Computed values

α-quartz silicon(IV) oxide, Zr substitutional on Si, charge -1, spin 1/2, about C2 symmetry, nucleus: O with 1 Si at 1.58 Å and 1 Zr at 2.02 Å, 2.02 Å from the atom with the most spin, mean of 2 alike by r2SCAN on HSE06 geometries (remark: a lower, rearranged state exists; in a test radical the isotropic part was over 25% off the all-electron value) -> ¹⁷O isotropic hyperfine coupling constant -4.46 MHz, anisotropic ¹⁷O hyperfine coupling constant b (A∥ = a + 2b) -4.29 MHz